First-principles data

AlIn<sub>3</sub>As<sub>2</sub>P<sub>2</sub> (Pmm2) by r2SCAN+SOC → energy relative to the composition-weighted average of In<sub>3</sub>AlP<sub>4</sub> and In<sub>3</sub>AlAs<sub>4</sub> in their Pmm2 forms 4.536 meV atom⁻¹
AuRaSF (P4/nmm) by HSE12s → calculated min. direct gap 1.317 eV
AlGaBa<sub>2</sub> (R3m) by PET-OMat-S (machine-learned potential) → V/N 40.9 Å3/atom
Al<sub>6</sub>InP<sub>6</sub>As (R3m) by DFT-r2SCAN → m<sub>h</sub>* (harmonic average over directions) 0.410 m_0
In<sub>2</sub>Al<sub>2</sub>PBi<sub>3</sub> (P3m1) by CAM-B3LYP → calculated band gap 1.36 eV
Al<sub>2</sub>GaNP<sub>2</sub> (Cm) by DFT-PBEsol → v<sub>L</sub> (polycrystal) 7.517 km s⁻¹, v<sub>t</sub> (polycrystal) 4.224 km s⁻¹, Debye temperature Θ<sub>D</sub> from the average sound velocity 549.8 K
V2In (I4/mmm) by DFT (LDA) → V/N 15.0 Å3/atom
Sn<sub>5</sub>S<sub>2</sub>Se<sub>2</sub>Te (R3m) by DFT-r2SCAN → V/N 27.7 Å3/atom
W4S5Se3 (P3m1), at 1.5 GPa by r2SCAN+D3(BJ) → softest optical mode frequency at q = 0 (negative if unstable) 19.87 cm⁻¹
NiCo<sub>3</sub>AgNb (R3m), -0.75% (0001) biaxial strain by CHGNet 0.3.0 (machine-learned potential) → softest optical mode frequency at q = 0 (negative if unstable) -78.87 cm⁻¹
Pt5In (P-62m), +1.6% biaxial strain in the (0001) plane by DFT-r2SCAN → perpendicular strain ε<sub>⊥</sub> along the (0001) normal -1.953 %
SnLi<sub>2</sub>K<sub>2</sub>Se<sub>4</sub> (C2/m) by DFT-PBEsol → calculated band gap 0.33 eV